Q: What does r2SCAN give for PrTa<sub>3</sub>O<sub>9</sub> [P2<sub>1</sub>/m, #11]?
A: The density is 8.13 g/cm³ and the energy above competing phases is -7 meV/atom.

Task: estimate the r²SCAN+rVV10 result for neutral V<sub>Cd</sub> in CsLaCdTe<sub>3</sub> [Cmcm, #63].
Answer: change of the net moment by a vacancy 0.00 μB

Q: What does r2SCAN give for H<sub>i</sub> in BaPd<sub>5</sub>As<sub>3</sub> [Cmcm, #63]?
A: The change of the cell's net moment with one H atom added is 0.00 μB.

Task: estimate the r²SCAN+rVV10 result for La<sub>4</sub>Se<sub>7</sub>S [P1, #1].
Answer: calculated band gap 0.34 eV

Task: estimate the r2SCAN result for a (0 1 1) slab of K<sub>2</sub>Si<sub>4</sub>O<sub>9</sub> [P-1, #2].
Answer: semilocal electron affinity -0.59 eV and semilocal ionisation energy 4.54 eV

Q: What does r2SCAN give for a (0 0 1) slab of Fe<sub>8</sub>Co [I4/mmm, #139]?
A: The surface energy is 2.52 J/m2.

Task: estimate the r²SCAN+U result for a (0 1 0) slab of Fe<sub>2</sub>SiO<sub>4</sub> [Pnma, #62] (on: cation) (remark: with the H2O and NH3 split).
Answer: adsorption energy of H2O on a metal or metalloid ion less that of NH3 -0.33 eV

Task: estimate the r2SCAN result for Zr5Co4Ni [C2/m].
Answer: formation energy -0.27 eV/atom